LaTaN3 (C2/m) was studied in r²SCAN, where its electron effective mass at 20° from the normal to the bc plane equals 0.53 m_0, its electron effective mass along b equals 0.68 m_0 and its effective electron mass at 20° to the c direction equals 0.78 m_0.
Within r²SCAN+rVV10, UHSBr (R3m) is found to have a conduction-band effective mass parallel to the ab plane of 4.1 m_0.
Within r²SCAN+rVV10, YBiSe3 (P2_1/m) is found to have an effective electron mass at 3° to the [101] direction of 0.43 m_0, an electron effective mass along b of 0.68 m_0 and an effective electron mass at 18° to the [10−1] direction of 5.8 m_0.
Within r²SCAN+rVV10, SnGe2Se3 (P21/m) is found to have an electron effective mass in a direction tilted 3 degrees from the perpendicular to the ab plane of 0.081 m_0, an electron effective mass along b of 0.14 m_0 and an electron effective mass me* at 3° from a of 0.85 m_0.